Computed values

an isolated pair of neutral Cl and Ir atoms, lowest electronic state found, relative to the separate atoms by scalar-relativistic ωB97M-V (remark: not checked against measurements) -> pair potential V(r) at r = 0.3 Å 7615.5 eV, pair potential V(r) at r = 0.35 Å 5103.8 eV, pair potential V(r) at r = 0.4 Å 3531.3 eV, pair potential V(r) at r = 0.45 Å 2490.0 eV, pair potential V(r) at r = 0.5 Å 1792.9 eV, pair potential V(r) at r = 0.6 Å 992.8 eV
diamond cubic Si (space group Fd-3m), Au on Si's site next to N on Si's site, charge +1, spin 1/2, about C1 symmetry, nucleus: N with 3 Si at 1.85 to 1.86 Å, part of the defect, 4.39 Å from the atom with the most spin by DD-PBE0 on HSE06 geometries -> isotropic hyperfine parameter A_iso of ¹⁴N 0.08 MHz, nitrogen-14 anisotropic hyperfine parameter (A∥ − a)/2 0.37 MHz, C_Q(¹⁴N) -2.90 MHz, integrated spin magnetization in the atom's Voronoi volume 0.007 electrons
hydrogenated amorphous silicon, with 10% H (modelled as H12Si108), reaction Si-H + H2 → Si-H + H2 of one molecule with one Si-H bond, at one 1.49 Å bond picked for a low transition state, with the attacked Si bonded to 2 H and 2 Si, and the leaving H to 1 Si by r2SCAN+rVV10 (remark: barely checked against measurements; a learned potential made the glass; other bonds change too; probably about 0.2 eV too low, to judge by coupled cluster on molecules; the highest of 2 saddles; a higher saddle may lie on the way) -> activation barrier ΔE‡ referenced to the molecule's most stable precursor state at the bond 2.02 eV
gas-phase dissociation GaMe2(iPr) → GaMe(iPr) + CH3 by PBE0-D3(BJ)//ωB97X-D3(BJ) (remark: not checked against measurements) -> bond dissociation energy D_0 3.09 eV
intermediate of the gas-phase ligand exchange Cu(Me-amd) + SiH3N(CH3)2 → Cu(N(CH3)2) + SiH3N(C(CH3)(NCH3))(CH3), singlet, with both the old and the new bonds; Me-amd: N,N'-dimethylacetamidinate by ωB97X-D3(BJ) -> Si-N bond distance (bond that forms during the reaction) 1.92 Å, MBO of the Si–N bond that forms in the reaction 0.67
amorphous ternary oxide containing indium and zinc in a mole ratio of 1 to 1, O atom (bonded to 3 In and 1 Zn; 3.24 Å from the defect) at an O vacancy (charge 0; the missing O was bonded to 1 In and 3 Zn; nearest metals Zn at 1.5 Å, Zn at 1.7 Å, Zn at 1.7 Å, Zn at 2.7 Å and In at 3.0 Å) by r2SCAN meta-GGA (remark: not checked against measurements; a learned potential made the glass; it may ionize in a larger cell; includes a lasting rearrangement of the glass; with the core hole its sign may differ) -> initial-state contribution to the O 1s binding energy shift from the average over O atoms in the defect-free film 0.28 eV, initial-state oxygen 1s core-electron binding energy minus that of the same atom without the defect -0.13 eV
amorphous InGaZnO₄, Ga atom (bonded to 5 O; to 4 O without the defect; 2.64 Å from the defect) at interstitial H (charge -1; as a hydroxyl; nearest metals In at 2.4 Å, Zn at 2.5 Å, Ga at 2.6 Å, Zn at 2.9 Å and In at 3.0 Å) by r2SCAN meta-GGA (remark: not checked against measurements; a learned potential made the glass; the structure isn't a minimum in HSE06; it may ionize in a larger cell; metals trap two of the electrons, and in HSE06 such forms are almost never as stable as charge +1; without the cell's charged background, about 0.2 eV higher per unit of positive charge; with the core hole its sign may differ) -> initial-state contribution to the Ga 1s binding energy shift from the average over Ga atoms in the defect-free film -0.04 eV, initial-state gallium 1s core-electron binding energy minus that of the same atom without the defect 0.10 eV
atomic Br adsorbed on Si-terminated Mo3Si(110) by detailed balance with unit sticking on RPBE//rev-vdW-DF2 (remark: the same calculation in rev-vdW-DF2 missed its lab check on binding energies) -> log10 of the rate constant for desorption in s⁻¹ at 200 °C -11.7, log10 of the rate constant for desorption in s⁻¹ at 300 °C -7.2, log10 of the rate constant for desorption in s⁻¹ at 400 °C -4.1
amorphous In-Ga-Zn-O (In:Ga:Zn = 3:1:2), O atom (bonded to 2 In and 1 Ga; 3.03 Å from the defect) at an O vacancy holding one H (charge +1; as H on metal; the missing O was bonded to 2 In and 1 Ga; nearest metals Ga at 1.8 Å, In at 2.2 Å, In at 2.4 Å, Ga at 3.4 Å and Zn at 3.5 Å) by LAK on r2SCAN geometries (remark: such values missed their lab check; a learned potential made the glass) -> NQCC C_Q for ¹⁷O 4.63 MHz
O vacancy in the vicinity of the a-InGaZnO₄/a-Al₂O₃ interface, site in the amorphous Al₂O₃ film, 1.4 Å off interface 2, CN = 3 (Al) by HSE06 hybrid DFT (remark: one site in one model) -> integrated spin density in charge state +2 0.00 μ_B, shortest Al-Al distance across the vacancy in charge state +2 3.26 Å
gaseous Ta(NH2), name: amidotantalum by ωB97M-V//ωB97X-D3(BJ) (remark: the singlet is spin-contaminated, so the true gap is probably about twice this) -> ΔE_elec(singlet − triplet) 0.32 eV
the reaction cyclo[CH2CH2CH2CH2CH2CH]* → cyclo[CH2CH2CH2CH2CHCH]* + H* on Ru/Si-terminated CsCl-type RuSi(110) by rev-vdW-DF2 -> d_TS(C-H), breaking bond 1.57 Å, imaginary frequency of the transition state (magnitude, rigid slab) 639 cm^-1, Q_ads^TS (Bader, net) -0.11 e, ΔE_ZPE‡ for the forward reaction -0.12 eV
pair of neutral Ni and Kr atoms in vacuum, collision: head-on, energy: CM frame, electronic state: lowest found by scalar-relativistic PBE0 (remark: not checked against measurements) -> r_min at 1000 eV 0.582 Å, r_min at 3000 eV 0.404 Å
Rh₅Ge₃ (space group Pbam), geometry optimized at the r²SCAN level, axis convention c < a < b by LAK + Boltzmann transport with a constant relaxation time (remark: the same calculation in r2SCAN missed its lab check on Hall coefficients for a constant mean free path; a component's sign depends on the scattering that is assumed) -> weak-field ordinary Hall coefficient at 295 K with the magnetic field along the a axis -1.19 ×10⁻¹⁰ m³/C, ordinary Hall coefficient for B ∥ b and ω_cτ ≪ 1 at 295 K (R_H < 0 for electrons) 2.55 ×10⁻¹⁰ m³/C, weak-field ordinary Hall constant at 295 K for a c-axis field (positive if hole-like) -0.082 ×10⁻¹⁰ m³/C, ordinary R_H at 295 K (low-field limit, directional average, negative if electron-like) 0.427 ×10⁻¹⁰ m³/C
reaction HI* → H* + I* on Si-terminated HfSi(210) (axes b < c < a) by rev-vdW-DF2 (remark: not checked against measurements) -> reaction energy E_rxn, non-interacting separate adsorbates -1.31 eV
SiHF* → SiF* + H* on Co/Si-terminated CoSi(100) by r2SCAN+rVV10//rev-vdW-DF2 (remark: the same calculation in rev-vdW-DF2 missed its lab check; the slab's lower magnetic state isn't used) -> forward barrier E_a,fwd, referenced to the adsorbed reactant 0.29 eV
CO-precovered Ru(0001) (7.9 CO per nm²) with adsorbed RuO₃, 1.02 nm² of surface per periodic cell by rev-vdW-DF2 (remark: this method missed its lab check on clean surfaces) -> E_ads (negative if bound) -3.98 eV, ΔE_ads relative to the clean surface (positive = weaker adsorption) 0.95 eV
H interstitial in an amorphous In-Ga mixed oxide (In:Ga = 2:1 by moles of metal), per-site values, averaged by HISS (remark: a learned potential made the glass; leaves out levels buried in the valence band, so may be too shallow) -> E_KS − E_CBM for the occupied H level, q = -1 -2.75 eV
LiRuGa2 (space group Fm-3m), r2SCAN structure by LAK + Boltzmann transport with a constant mean free path (remark: the same calculation in r2SCAN missed its lab check; the mean Hall coefficient's sign depends on the scattering that is assumed) -> ordinary R_H (295 K, B → 0) -0.441 ×10⁻¹⁰ m³/C
amorphous In-Ga-Zn-O (In:Ga:Zn = 2:1:3), O atom (bonded to 1 In and 4 Zn; to 1 In and 3 Zn without the defect; 3.31 Å from the defect) at an O vacancy holding one H (charge -1; as H on metal; the missing O was bonded to 1 In and 2 Zn; nearest metals Zn at 1.9 Å, Zn at 2.2 Å, In at 2.4 Å, In at 2.8 Å and Zn at 3.1 Å) by LAK on r2SCAN geometries (remark: such values missed their lab check; a learned potential made the glass; it may ionize in a larger cell; metals trap two of the electrons, and in HSE06 such forms are almost never as stable as charge +1) -> NQCC C_Q for ¹⁷O -1.85 MHz
pristine (001) facet of monoclinic-phase WO₃, ordered monolayer of the thiol C6H6S (R-SH → RS* + H*, R = phenyl, H* on a surface anion) by optB88-vdW on rev-vdW-DF2 geometries (remark: not checked against measurements; a small difference, which magnifies errors; at one density or more, protons moved, so the layer isn't quite the equation's product) -> ΔE_rxn per additional molecule for a coverage change from 1.84 to 3.69 nm⁻² (exothermic if negative) -1.4 eV
gas-phase reaction Li(NEt2) → LiH + EtN=CHMe by CCSD(T)//PBE0-D3(BJ) (remark: not checked against measurements) -> reaction enthalpy at 298 K 140.9 kJ/mol
Ge(100)-(2×1), with one H on each dimer atom, etch step (*Ge)GeF3 + HF(g) + H2O(g) → *GeH + GeF4(g) + H2O(g) (HF breaking the last Ge-Ge back bond, with H2O as the proton's relay; once the site has reacted with 2 HF), 1.28 nm² cell by r2SCAN+rVV10 -> Δμ_z per cell (TS − initial surface, z pointing out of the surface) 0.24 e Å, net charge on the reacting F atom at the transition state from Hirshfeld population analysis -0.21 e, net charge on the reacting O atom at the transition state from Hirshfeld population analysis -0.14 e
amorphous In-Ga-Zn oxide (In:Ga:Zn = 1:1:4), O atom (bonded to 4 Zn at 1.90 to 2.07 Å), defect-free, quenched sample 2 by LAK on r2SCAN geometries (remark: such values missed their lab check; a learned potential made the glass) -> NQCC C_Q for ¹⁷O -1.52 MHz
Rh2Si (space group Pnma), (100) surface, outer planes as cut: Rh/Rh/Rh/Rh at depths of 0.0/0.7/1.0/1.7 Å, axes: 5.5 × 3.9 × 7.4 Å by r2SCAN+rVV10//rev-vdW-DF2 (remark: not checked against measurements) -> surface energy γ (at mid-range chemical potentials) 3.29 J/m^2
α-cristobalite SiO₂(101) with 4.9 Q3 silanols (single Si-OH) per nm², reaction O-WCl4* + GeH4 → O-WHCl3* + GeH3Cl (ligand swap with a co-reactant; following O-H* + WCl5 → O-WCl4* + HCl; the grafted W is bonded to one O and one OH of the surface), cell cross-section 1.63 nm² parallel to the surface by transition-state theory on HSE06-D3(BJ)//r2SCAN+rVV10 with a ωB97M-V cluster correction (remark: not checked against measurements) -> base-10 logarithm of the rate constant (s⁻¹) at 300 °C, with the adsorbed state as the initial state 4.5, base-10 logarithm of the rate constant (s⁻¹) at 400 °C, with the adsorbed state as the initial state 5.7
clean Si0.25Ge0.75(001)-2×1, band of the Si-H stretch of SiH bonded to two Ge and Si (one mode per cell) at the reacting site after the step SiH4(g) → SiH3* + H* (at the two atoms of one dimer (bare Si and bare Si)), 2.5 nm² cell by r2SCAN+rVV10 (remark: not checked against measurements; this method's intensities are noisy on Si and Ge, and weak ones by twofold or more; the product may have lower forms) -> out-of-plane IR intensity per cell 11 km/mol
amorphous In-Ga-Zn-O (In:Ga:Zn = 2:1:1), O atom (bonded to 1 In, 2 Ga and 1 Zn; 3.17 Å from the defect) at interstitial H (charge +1; as a hydroxyl; nearest metals Ga at 2.3 Å, Zn at 2.5 Å, In at 2.7 Å, Ga at 2.7 Å and Zn at 2.8 Å) by r2SCAN meta-GGA (remark: such values missed their lab check; a learned potential made the glass) -> NQCC C_Q for ¹⁷O 2.84 MHz, η_Q 0.61
AlMe2Cl adsorbed on hydroxylated α-Al2O3(1-102), with 4.1 terminal OH and 4.1 bridging OH per nm², coverage 0.82 per nm², intact by ωB97M-V//r2SCAN+rVV10 (remark: not checked against measurements) -> ΔE_ads relative to ½ [Al(CH3)2Cl]2(g) -1.75 eV
the reactant complex of the gas-phase protolysis CuI + HCOOH → Cu(HCOO) + HI, singlet by ωB97X-D3(BJ) -> relative entropy at 298 K and 1 bar (vs. separated reactants) -142.9 J/(mol K), net Hirshfeld charge on the first reactant moiety -0.11 e
pair of neutral N and Ta atoms in vacuum, collision: head-on, energy: CM frame, electronic state: lowest found by scalar-relativistic PBE0 (remark: not checked against measurements; lacks spin-orbit coupling, which matters here) -> r_min at 1 eV 1.304 Å, r_min at 3 eV 1.270 Å, r_min at 10 eV 1.184 Å, r_min at 30 eV 1.045 Å, r_min at 100 eV 0.848 Å
pair of neutral Ni and Sn atoms in vacuum, lowest potential curve found, separated-atom asymptote set to zero by scalar-relativistic MP2 (remark: not checked against measurements) -> pair potential V(r) at r = 1.4 Å 21.61 eV